DFT results

Mo2IrB2 [Immm] by isotropic Eliashberg theory in r2SCAN -> superconducting critical temperature T_c (isotropic Migdal–Eliashberg, r2SCAN) 2.7 K
SrPdSi3 [I4mm] by GGA-PBEsol -> logarithmic average phonon frequency ω_log 20.8 meV, clean-limit London penetration depth 46 nm, ξ_clean 565 nm, superconducting gap anisotropy on the Fermi surface 47 %, λ⟨ω²⟩ 325 meV²
zinc indium selenide (ZnIn2Se4) [Fd-3m] by r2SCAN+rVV10 -> ΔE_f -0.7 eV per atom
Cd2CuI5 [P2_1/m] by r2SCAN+rVV10 -> density 5.63 g/cm3, cohesive energy per atom 2.33 eV per atom
IK5Sb2 [I4/mcm] by r²SCAN -> density 2.80 g/cm3, energy relative to competing phases 33 meV atom⁻¹, cohesive energy per atom 2.15 eV per atom
CaGeP2Se6 [P21] by r²SCAN -> ΔE_f -0.6 eV per atom
BaNNbO2 [Pmc2_1] by a calculation of effective masses (r2SCAN on HSE06's structure, without spin-orbit coupling) (remark: or more) -> hole effective mass in the heaviest direction 50 m_0
Cl3CuKTl [Cmcm] by optB86b-vdW -> ΔE_f -1.3 eV per atom
calcium nickel nitride (CaNiN) [P4/mmm], compare: structure by LDA against the same structure -> LDA energy above the lower-energy polymorph in the trial report 38 meV atom⁻¹
LiNbRu2 [Fm-3m] by PBEsol with the coupling to phonons -> electronic heat capacity coefficient γ_el 16.63 mJ/(mol K²)
Li2Pt3 [R-3m] by phonons alone in r2SCAN, at 300 K -> electron λ_mfp (300 K, r2SCAN) 19.3 nm
NaTe [Cmcm] by r2SCAN+rVV10 -> net magnetization 0.0 Bohr magnetons per atom